At the r2SCAN + defect scattering theory level, C on Si's site in RhSi (Pnma) (remark: not checked against measurements; only the initial slope, as a whole at.% may add far less) shows an orientationally averaged specific residual resistivity (dilute limit) of 70.0 μΩ cm per at.%, an a-axis residual resistivity per atomic percent in the dilute limit of 154 μΩ cm per at.%, a residual resistivity increase per at.% of defects along [010], dilute limit of 12.8 μΩ cm per at.% and a Δρ0,c per at.% in the dilute limit of 43.4 μΩ cm per at.%.

At the transition-state theory on rev-vdW-DF2//r2SCAN+rVV10 level, HfCl4 adsorbed on a full inhibitor layer of butylphosphonic acid (bound by BuPO3H2 + OH* → PC4H10O3* + H2O; 4.5 per nm²) on hydroxylated m-ZrO₂(-111) with 4.5 bridging OH/nm² (surface cell area 1.33 nm², p = 10 Pa) (remark: not checked against measurements; the reference layer relaxed to a lower form; with estimated vibrations) shows a common logarithm of the fraction of sites occupied by the intact molecule at equilibrium at 250 °C, disregarding reactions of -4.0.

According to optB88-vdW//rev-vdW-DF2, the reaction Ru(dmbd)* → Ru* + dmbd* on Ru/Si-terminated CsCl-type RuSi(110) (dmbd: 2,3-dimethylbutadiene) (remark: the same calculation in rev-vdW-DF2 missed its lab check; the barrier may be too low, as DFT didn't follow the whole path; DFT didn't follow the whole path; the saddle is mainly another motion than the bond's breaking) has an Ea from the adsorbed reactant of 1.91 eV.

At the HSE06 + transition-state theory with a kT/h prefactor level, vacant O site near the boundary between non-crystalline SiO₂ and non-crystalline InGaZnO₄ (model 2) (1.8 Å into the amorphous SiO2 from interface 2, total charge +2, reaction: H in the O vacancy + H on a nearby anion → the vacancy + H2) (remark: one path at one site in one model; not checked against measurements) shows a common logarithm of the forward rate coefficient in s⁻¹, with zero-point correction, at 125 °C of -6.9, a common logarithm of the forward rate coefficient in s⁻¹, with zero-point correction, at 400 °C of 1.4, a log10 kr (s⁻¹, ZPE-corrected, T = 125 °C) of -1.5 and a log10 kr (s⁻¹, ZPE-corrected, T = 400 °C) of 4.6.

At the ωB97X-D3(BJ) level, gaseous AsOF⁻ (doublet, anion of: fluorooxoarsenic) shows a zero-point energy of 0.106 eV.

At the transition-state theory on r2SCAN+rVV10 level, (cyclopentadienyl)tris(dimethylamido)hafnium adsorbed on a full inhibitor layer of 1,3-dimethylimidazol-2-ylidene (bound by IMe + H* → C5H9N2*; 0.7 per nm²) on amorphous SiO₂ with 4.1 OH/nm² (in-plane cell area 1.45 nm²) (remark: not checked against measurements; one patch of a glass that a learned potential made; the slab has a lower form; with estimated vibrations) shows a log10 of the first-order rate constant for molecular desorption in s⁻¹ at 150 °C of 12.2.

At the rev-vdW-DF2 level, dissociation of adsorbed MoF₆ into MoF₅* and F* on Si-terminated t-MoSi₂(112) (tetragonal) (remark: this method puts whole depositions too far uphill) shows a reaction energy at infinite separation of the adsorbed species of -1.19 eV.

According to LAK, CsCl-type IrLu (structure optimized with r2SCAN) has a ρλ at constant λ of 22.3 ×10⁻¹⁶ Ω m².

At the scalar-relativistic r2SCAN level, the C + Zn system (two neutral atoms in free space) (state: lowest found, ratio: interaction energy / unscreened nuclear repulsion energy) (remark: not checked against measurements) shows a screening function χ at an internuclear separation of 0.125 Å of 0.420, a screening function χ at an internuclear separation of 0.15 Å of 0.364, a screening function χ at an internuclear separation of 0.2 Å of 0.275, a screening function χ at an internuclear separation of 0.25 Å of 0.212, a screening function χ at an internuclear separation of 0.3 Å of 0.169 and a screening function χ at an internuclear separation of 0.35 Å of 0.138.

According to harmonic transition-state theory on optB88-vdW//rev-vdW-DF2, BCl* → B* + Cl* on Mo(321) (remark: the same calculation in rev-vdW-DF2 missed its lab check on barriers) has a log10 of the rate constant of the forward reaction in s⁻¹ at 200 °C of 12.2, a log10 of the rate constant of the forward reaction in s⁻¹ at 300 °C of 12.3, a log10 of the rate constant of the forward reaction in s⁻¹ at 400 °C of 12.3 and a log10 kb (s⁻¹ per site, unit coverages) at 300 °C of 5.4.

According to HSE06 on r2SCAN+rVV10 geometries, Pca2₁ Hf₀.₅Zr₀.₅O₂ with La on 3.12% and Ta on 3.12% of the cation sites (stress-free, one SQS (Hf₁₅Zr₁₅LaTaO₆₄), homogeneous switching, polar layers become spacers and spacers become polar) (remark: not checked against measurements; may be too low, as this method's own top may lie elsewhere; another path to the same state is lower) has a polarisation switching barrier of 36.6 meV per formula unit.

At the r2SCAN+rVV10 level, V_S near the interface of amorphous HfO₂ deposited on monolayer WS₂ (depth 1.5 Å in the WS₂ monolayer from interface 1, 3 W neighbours) (remark: one site in one model; one charge is only metastable; the same calculation in HSE06 missed its lab check) shows a thermodynamic charge transition level ε(-1/-2) relative to the valence band maximum of monolayer WS₂ of 1.92 eV.

According to DFT-PBEsol, the Σ = 33 (225) symmetric tilt boundary about the [1-10] axis in fcc Al (remark: not checked against measurements; a lower structure may exist; the work of separation may be too high; may not be converged; the cut leaves faces that lie above the crystal's plain ones; may depend on the cell's size) has a work of separation of the interface of 1.98 J/m2.

At the DD-r2SCAN level, substitutional C on the O site in beta-Ga₂O₃ (C2/m) (3-coordinate O site, mean O–Ga bond length 1.87 Å, spin-only moments 0 μB (charge 0) and 1 μB (charge -1)) (remark: one vibration describes it poorly; the host also self-traps holes; such values missed their lab check) shows a PL band width W(0 K) for hole capture by the -1 state of 0.42 eV.

At the r2SCAN+rVV10 level, non-polar orthorhombic (Pbcn) HfO2 with Sb on 18.8% of the cation sites and compensating vacancies on 4.69% of the O sites (stress-free, one quasi-random Hf26Sb6O61 cell) shows an effective coordination number (ECN) of Sb of 4.4, an average length of bonds to Sb of 2.119 Å, an effective coordination number (ECN) of Hf of 5.8, an average length of bonds to Hf of 2.083 Å, an effective coordination number (ECN) of O of 2.9 and an average length of bonds to O of 2.089 Å.

At the ωB97M-V/SMD//B3LYP-D4 level, the aqueous cleavage of the Si-O bond of SiF3-OSO2OH (a cluster model of SiO2 in sulfuric acid) by OH⁻ (3 additional explicit water molecules, 1 M etchant, associative mechanism) (remark: this method missed its lab check) shows an effective activation Gibbs energy at 25 °C (maximum rise above the lowest preceding minimum, reactants included) of 21.2 kJ/mol and a log10(k_Eyring/s⁻¹) per bond at 25 °C with 1 mol/L etchant of 9.1.